Computed values

Calculations on an O atom (bonded to 3 In and 1 Ga; 2.75 Å from the defect) at an O vacancy holding one H (charge -1; as H on metal; the missing O was bonded to 3 In and 1 Ga; nearest metals In at 2.1 Å, In at 2.3 Å, Ga at 2.4 Å, In at 2.6 Å and Ga at 3.7 Å) in InGaZnO$_4$ (amorphous) with LAK on r2SCAN geometries (remark: such values missed their lab check; a learned potential made the glass; metals trap two of the electrons, and in HSE06 such forms are almost never as stable as charge +1) yield an electric quadrupole coupling constant C_Q of the O-17 nucleus of -2.59 MHz.